DFT results

Q: What does r²SCAN give for the (100) surface of TiNb7 (space group I4/mmm) (9.2 Å film)?
A: The work function is 4.59 eV.

Task: estimate the r2SCAN+D3(BJ) result for a neutral H interstitial in Zr4C2NO (space group R-3m, rhombohedral) (supercell size: 32 atoms).
Answer: N(E) within ~0.4 eV of EF 0.285 states/eV per atom

Task: estimate the r2SCAN+D3(BJ) result for a sheet of NiSe2 (nickel diselenide) (space group P-3m1, trigonal) (2 layers thick).
Answer: N(E) within ~0.2 eV of EF 0.429 states/eV per atom

Task: estimate the HSE result for the (001) face of Ti-Nb-Al compound Ti2NbAl9 (space group Immm, orthorhombic) (film 5.7 angstroms in thickness).
Answer: N(E) within ~0.2 eV of EF 0.604 states/eV per atom

Q: What does r²SCAN give for Mg replacing Ni in lanthanum nickel oxide LaNiO2 (space group P4/mmm, tetragonal) (substitution level 1/8)?
A: The N(E) within ~0.4 eV of EF is 0.091 states/eV per atom, the spin polarization P close to the Fermi level is 9.97 %, the net μ_spin per cell is 1.04 μB and the maximum local spin moment is 1.014 μB.

Q: What does r²SCAN give for a neutral Sc vacancy (site 1 of 6) in MgSc3N (space group P1) (30-atom cell)?
A: The average nearest-neighbor outward relaxation at the defect site is 0.146 angstrom and the maximum atomic displacement in the host lattice is 0.170 angstrom.

Q: What does r²SCAN give for the (010) face of chromium zirconium tantalum carbide CrZrTaC3 (space group Imm2, orthorhombic) (film 4.5 angstroms in thickness)?
A: The magnetization M is 0.47 Bohr magnetons per atom.

Q: What does r²SCAN give for Na substituting for Zr (site 1 of 2) in Hf2Zr2NbN5 (space group C2) (1 in 6)?
A: The unit-cell parameter a is 5.536 angstrom, the unit cell dimension b is 16.04 angstrom, the c-axis length is 3.195 angstrom, the average distance from the impurity site to the 6 nearest atoms is 2.335 angstrom and the relative change in volume per atom is -0.139 %.